Simulation summary

| Formula | Symmetry | Case | Theory | Remark | Result |
|---|---|---|---|---|---|
| SnTa$_2$Se$_4$(100) | Imm2 | 8.5 Å thin film | HISS | - | calculated band-gap energy 0.00 eV |
| Pb$_4$SrSe$_5$(010) | Immm | 6.1 Å thin film | HSE06 | - | calculated min. direct gap 1.847 eV |
| SnGaAg$_2$Ba(100) | P4/nmm | 9.5 Å thin film | PBEsol | - | vacuum work function 3.54 eV |
| CoZnTe$_2$O$_6$ | P2$_1$/c | - | rev-vdW-DF2 | - | maximum site-projected spin moment 2.546 μ_B |
| ordered GaP$_{0.5}$Sb$_{0.5}$ | P1 | neutral H interstitial defect (H$_{\mathrm{i}}$), 32 atoms per supercell, pure elements as reference | rMS-RPBEl | doubtful: it includes the strain energy of another functional's geometry | formation enthalpy 1.79 eV |
| NaLi2CrO4 | I-42m | (100) surface, 5.0 Å film | PBEsol+DMFT | - | calculated band-gap energy 0.00 eV |
| Ru2Ni3Cu2 | R-3m | (11-20) surface, 3.9 Å film | r2SCAN | - | electronic DOS in a window of about ±0.2 eV centered on the Fermi energy 0.874 states/eV per atom; spin polarization P close to the Fermi level -39.94 %; maximum site-projected spin moment 0.933 μ_B |
| SnPb$_2$MgTe$_4$ | P2/m | neutral Mg-on-Pb antisite (MgPb) (site 2 of 2), 32 atoms per supercell, pure elements as reference | r2SCAN | - | formation enthalpy -0.67 eV |
| Al$_2$GaPAs$_2$(100) | Immm | 7.2 Å thin film | PBEsol | - | vacuum work function 4.98 eV |
| Bi$_6$O$_3$GeS$_5$ | Cmme | intermediate pair | r2SCAN | doubtful | total spin magnetic moment of the cell 2 μ_B; maximum site-projected spin moment 0.354 μ_B |
| FeMoBaP$_2$(100) | I$\bar{4}$m2 | 3.9 Å thin film | SevenNet-l3i5 (machine-learned potential) | - | surface energy per unit area 1.16 J m-2 |
| ordered InP$_{0.75}$As$_{0.25}$(11$\bar{2}$0) | P3m1 | 6.3 Å thin film | HSE06 | - | average nearest-neighbour interatomic distance 2.538 Å; geometric slab thickness excluding atomic radii 4.809 Å; shortest interatomic distance 2.493 Å |
| Co$_4$HfAs$_2$ | P4$_2$/mnm | Sn replacing As (SnAs), site fraction 1/8 | PBEsol+DMFT | - | largest long-lived d-shell local moment in the paramagnetic state 0.442 μ_B; largest instantaneous d-shell moment m$_{inst}$ 1.481 μ_B |
| Sc$_2$AsPO$_8$ | Amm2 | - | LDA | - | average volume per atom 11.7 A^3/atom |
| ordered ScSe$_{0.5}$S$_{0.5}$ | P6$_3$/mmc | neutral vacant Se site (VSe), 32 atoms per supercell, pure elements as reference | MACE-MPA-0 (machine-learned potential) | - | formation enthalpy 3.86 eV |
| VTi$_2$WC$_4$(11$\bar{2}$0) | R3m | 7.5 Å thin film | PBEsol | - | surface energy per unit area 3.43 J m-2 |